Computed values

At the DFT-PBE level, the (11-20) surface of Cd2AsCl (P3m1) (4.5 Å film) shows an electron affinity (EA) of 3.8 eV. At the PET-MAD-S 1.6 (machine-learned potential) level, TaNb3Ge2Se2 (C2, No. 5) shows a V/N of 18 Å^3/atom.